DFT results

r2SCAN gives Hf5Ge3 (P6_3/mcm, no. 193) a resistivity rise at 300 K of 0.35 % per K, a resistivity at 77 K of 6.6 μΩ cm, a resistivity of 8nm wire along best of three axes at 300 K of 31 μΩ cm, a current weighted mean free path at 300 K of 6.6 nm, a Drude lifetime at 300 K of 14 fs and an electronic thermal conductivity by Wiedemann Franz at 300 K of 20 W/(m K).
r2SCAN+U predicts that iron(III) arsenate (P-1, no. 2) (at 300 K) has a lattice thermal conductivity within one 100 nm grain (a) of 4.7 W/(m K), a lattice thermal conductivity within one 100 nm grain (b) of 4.9 W/(m K) and a lattice thermal conductivity within one 100 nm grain (c) of 7.4 W/(m K).
r2SCAN + SOC predicts that holes in Ba2InSbS5 (Cmc2_1, no. 36) has a Seebeck coefficient at 300 K (doping 1e+18 per cm³) of 555 μV/K, a Seebeck coefficient at 300 K (doping 1e+19 per cm³) of 359 μV/K, a Seebeck coefficient at 300 K (doping 1e+20 per cm³) of 177 μV/K and a Seebeck coefficient at 300 K (doping 1e+21 per cm³) of 39 μV/K.
HSE06 + SOC predicts that holes in Ti2TeSe6 (C2/m, no. 12) has a Seebeck coefficient at 300 K (doping 1e+18 per cm³) of 429 μV/K, a Seebeck coefficient at 300 K (doping 1e+19 per cm³) of 237 μV/K, a Seebeck coefficient at 300 K (doping 1e+20 per cm³) of 84 μV/K and a Seebeck coefficient at 300 K (doping 1e+21 per cm³) of 31 μV/K.